| compound | symmetry | case | functional | E_vac − E_CBM [eV] |
|---|---|---|---|---|
| ordered PbTe0.5Se0.5 (110) | Pmc21 | 16.1 Å film | LDA | 4.53 |